Calculated properties

PET-OMat-S (machine-learned potential) gives Ni2InBi3 (P42/mcm) a shear modulus (Hill average) of 18.59 GPa, a Young's modulus (Hill average) of 51.50 GPa, an elastic constant C11 of 130.5 GPa, an elastic constant C12 of 46.51 GPa, an elastic constant C13 of 46.82 GPa and an elastic constant C33 of 129.5 GPa.
HISS gives monoclinic Au1 Ba1 S3 Sc1(0 1 0) (P2₁/m) (5.9 Å slab) an electron affinity of 2.89 eV.